DFT results

rev-vdW-DF2 gives a layer of adsorbed NH2 on the Al-terminated γ-TiAl(110) slab (1.37 nm² cell) (remark: not checked against measurements; the surface itself rearranges; at best metastable in rev-vdW-DF2) an average formation energy per adsorbate at a coverage of 13.1 nm⁻², relative to gas-phase NH3 and H2 of -0.56 eV and an average formation energy per adsorbate at a coverage of 16.1 nm⁻², relative to gas-phase NH3 and H2 of -0.35 eV.

r²SCAN+rVV10//rev-vdW-DF2 gives CH3O/Rh(211) (1.07 nm² cell) (remark: the surface itself rearranges; lies above a mixture of thinner and denser layers in rev-vdW-DF2; the slab's lower magnetic state isn't used) an average formation energy ΔE_form per adsorbed species at 11.2 adsorbates/nm², with gaseous CH4, H2O and H2 as references of 1.34 eV.

r²SCAN+rVV10//rev-vdW-DF2 gives atomic bromine adsorbed as a layer on Al/Sc-terminated Al3Sc(111) (1.16 nm² cell) (remark: not checked against measurements) an average formation energy per adsorbate at a coverage of 6.9 nm⁻², relative to gas-phase Br2 of -2.30 eV, an average formation energy per adsorbate at a coverage of 7.7 nm⁻², relative to gas-phase Br2 of -2.24 eV and an average formation energy per adsorbate at a coverage of 10.3 nm⁻², relative to gas-phase Br2 of -1.98 eV.

RPBE//rev-vdW-DF2 gives N adlayer on the Ni(111) surface (0.85 nm² cell) (remark: not checked against measurements; at best metastable in rev-vdW-DF2; lies above a mixture of thinner and denser layers in rev-vdW-DF2) an average formation energy per adsorbate at a coverage of 16.5 nm⁻², relative to gas-phase N2 of 1.57 eV.

RPBE//rev-vdW-DF2 gives the SiH3 adlayer on the Si-terminated HfSi(210) surface (b < c < a) (1.07 nm² cell) (remark: not checked against measurements; at best metastable in rev-vdW-DF2) an average formation energy per adsorbate at a coverage of 7.5 nm⁻², relative to gas-phase SiH4 and H2 of 0.12 eV and an average formation energy per adsorbate at a coverage of 9.4 nm⁻², relative to gas-phase SiH4 and H2 of 0.58 eV.

optB88-vdW//rev-vdW-DF2 gives adsorbed CHC on the Al/Ru-terminated (110) surface of RuAl (1.01 nm² cell) (remark: not checked against measurements) an average formation energy per adsorbate at a coverage of 1.0 nm⁻², relative to gas-phase CH4 and H2 of 2.33 eV, an average formation energy per adsorbate at a coverage of 2.0 nm⁻², relative to gas-phase CH4 and H2 of 2.27 eV, an average formation energy per adsorbate at a coverage of 3.0 nm⁻², relative to gas-phase CH4 and H2 of 2.29 eV, an average formation energy per adsorbate at a coverage of 3.9 nm⁻², relative to gas-phase CH4 and H2 of 2.27 eV, an average formation energy per adsorbate at a coverage of 4.9 nm⁻², relative to gas-phase CH4 and H2 of 2.47 eV and an average formation energy per adsorbate at a coverage of 5.9 nm⁻², relative to gas-phase CH4 and H2 of 2.57 eV.

RPBE//rev-vdW-DF2 gives an adlayer of MoCp on Mo/N-terminated β-Mo2N(001) (1.62 nm² cell) (remark: not checked against measurements) a ΔE_f per adsorbate at 0.6 nm^-2 vs. Mo(s), CH4(g), H2(g), mean of 6.34 eV, a ΔE_f per adsorbate at 1.9 nm^-2 vs. Mo(s), CH4(g), H2(g), mean of 6.39 eV, a ΔE_f per adsorbate at 3.1 nm^-2 vs. Mo(s), CH4(g), H2(g), mean of 6.52 eV, a ΔE_f per adsorbate at 3.7 nm^-2 vs. Mo(s), CH4(g), H2(g), mean of 6.68 eV, a ΔE_f per adsorbate at 4.3 nm^-2 vs. Mo(s), CH4(g), H2(g), mean of 7.12 eV and a ΔE_f per adsorbate at 4.9 nm^-2 vs. Mo(s), CH4(g), H2(g), mean of 7.44 eV.

r²SCAN+rVV10//rev-vdW-DF2 gives adsorbed CH3C on the Al/Rh-terminated (110) surface of RhAl (1.01 nm² cell) (remark: not checked against measurements) an average formation energy per adsorbate at a coverage of 7.9 nm⁻², relative to gas-phase CH4 and H2 of 2.76 eV, an average formation energy per adsorbate at a coverage of 8.9 nm⁻², relative to gas-phase CH4 and H2 of 2.88 eV and an average formation energy per adsorbate at a coverage of 9.9 nm⁻², relative to gas-phase CH4 and H2 of 2.96 eV.

r²SCAN+rVV10//rev-vdW-DF2 predicts that an adlayer of TiCp on Si-terminated TiSi(210) (axes b < c < a) (0.97 nm² cell) (remark: not checked against measurements; may be too high, as it was run without spin) has a ΔE_f per adsorbate at 2.1 nm^-2 vs. Ti(s), CH4(g), H2(g), mean of 4.77 eV and a ΔE_f per adsorbate at 4.1 nm^-2 vs. Ti(s), CH4(g), H2(g), mean of 4.80 eV.

optB88-vdW//rev-vdW-DF2 predicts that an adlayer of CHC on Ir(211) (1.09 nm² cell) (remark: at best metastable in rev-vdW-DF2) has an average formation energy per adsorbate at a coverage of 10.1 nm⁻², relative to gas-phase CH4 and H2 of 3.00 eV.

r²SCAN+rVV10//rev-vdW-DF2 predicts that an adsorbate layer of CH2CHCH2 on Si-terminated RhSi(011) with the MnP structure (axes c > a > b) (1.58 nm² cell) (remark: not checked against measurements) has an average formation energy per adsorbate at a coverage of 0.6 nm⁻², relative to gas-phase CH4 and H2 of 2.38 eV, an average formation energy per adsorbate at a coverage of 1.9 nm⁻², relative to gas-phase CH4 and H2 of 2.44 eV, an average formation energy per adsorbate at a coverage of 2.5 nm⁻², relative to gas-phase CH4 and H2 of 2.47 eV, an average formation energy per adsorbate at a coverage of 3.8 nm⁻², relative to gas-phase CH4 and H2 of 2.61 eV, an average formation energy per adsorbate at a coverage of 4.4 nm⁻², relative to gas-phase CH4 and H2 of 2.66 eV and an average formation energy per adsorbate at a coverage of 5.1 nm⁻², relative to gas-phase CH4 and H2 of 2.78 eV.

RPBE//rev-vdW-DF2 predicts that Ru adatoms on a Ru(10-11) slab (0.93 nm² cell) (remark: not checked against measurements) has an E_f per adsorbate at 1.1 nm⁻² (average, referenced to bulk Ru) of 0.70 eV and an E_f per adsorbate at 15.1 nm⁻² (average, referenced to bulk Ru) of -0.02 eV.

rev-vdW-DF2 gives an adlayer of RuCp on Ru/Si-terminated CsCl-type RuSi(110) (1.7 nm² cell) (remark: not checked against measurements; a forced packing, past saturation) a ΔE_f per adsorbate at 4.7 nm^-2 vs. Ru(s), CH4(g), H2(g), mean of 6.09 eV.

r²SCAN+rVV10//rev-vdW-DF2 predicts that adsorbed NH on the Co/Si-terminated (100) surface of CoSi (1.17 nm² cell) (remark: not checked against measurements; the surface itself rearranges; the slab's lower magnetic state isn't used) has an average formation energy per adsorbate at a coverage of 17.9 nm⁻², relative to gas-phase NH3 and H2 of 0.49 eV and an average formation energy per adsorbate at a coverage of 20.5 nm⁻², relative to gas-phase NH3 and H2 of 0.63 eV.

RPBE//rev-vdW-DF2 gives an adlayer of C2H5 on Al-terminated Al3Ti(110) (1.4 nm² cell) (remark: not checked against measurements; the surface itself rearranges; may be far too high, as forms that rebuild the surface were set aside) an average formation energy per adsorbate at a coverage of 8.6 nm⁻², relative to gas-phase CH4 and H2 of 2.49 eV.

r²SCAN+rVV10//rev-vdW-DF2 predicts that CHC/Mo(110) (1.12 nm² cell) (remark: a forced packing, past saturation) has an average formation energy per adsorbate at a coverage of 8.0 nm⁻², relative to gas-phase CH4 and H2 of 2.16 eV.